Simulation summary

HSE06 predicts that a pair made of Sc on the Zr site and Y on the Zr site (Sc_Zr–Y_Zr) in monoclinic ZrO2 in P21/c, No. 14 (charge -1, spin 1/2, about C1 symmetry, nucleus: Zr with 7 O at 2.06 to 2.19 Å, 2.18 Å from the atom with the most spin) (remark: this charge is never the stable one; the isotropic part lacks core polarization) has a ⁹¹Zr anisotropic hyperfine coupling constant b (A∥ = a + 2b) of 0.65 MHz.